Computed values

According to r2SCAN+D3(BJ), the point defect Va_{Cd}[0] in rhombohedral CdMgS₆Zn₄ [R3m] (relative to the pure elements, supercell of 48 atoms) (remark: doubtful) has a formation energy of 3.99 eV.
At the r2SCAN+rVV10 level, the point defect Va_{F}[0] in monoclinic Cl₂F₂KMn [C2/m] (relative to the pure elements, supercell of 24 atoms) (remark: not the ground state; doubtful: it includes the strain energy of another functional's geometry) shows a formation energy of 3.43 eV.
According to DFT (r2SCAN), the point defect Arᵢ[0] in orthorhombic YZnZr [Cmcm] (relative to the pure elements, supercell of 36 atoms) has a formation energy of 4.94 eV.
According to optPBE-vdW, the point defect Te_{Se}[0] (next to 2 Hf and 1 Ta) in triclinic HfSe₂TaTe₂ [P-1] (relative to the pure elements, supercell of 24 atoms) (remark: doubtful: it includes the strain energy of another functional's geometry) has a formation energy of 0.91 eV.
At the PET-OMat-S (machine-learned potential) level, a neutral Cu interstitial in CaAgF3 [R3c] (30-atom cell, from the pure elements) shows a formation energy of 2.19 eV.
According to vdW-DF3-opt2, the point defect Sc_{Pt}[0] (5-fold site) in tetragonal CuPt₃Sc₂Si₄ [P-4m2] (relative to the pure elements, supercell of 40 atoms) (remark: doubtful: it includes the strain energy of another functional's geometry) has a formation energy of 2.80 eV.
At the MACE-MPA-0 (machine-learned potential) level, the point defect Ni_{Zn}[0] (site 5 of 5) in tetragonal NiY₂Zn₇ [P-4m2] (relative to the pure elements, supercell of 30 atoms) shows a formation energy of 0.02 eV.
At the SevenNet-l3i5 (machine-learned potential) level, the point defect Va_{O}[0] (site 4 of 4) in monoclinic CaO₇Ti₂Zr [C2] (relative to the pure elements, supercell of 33 atoms) shows a formation energy of 5.62 eV.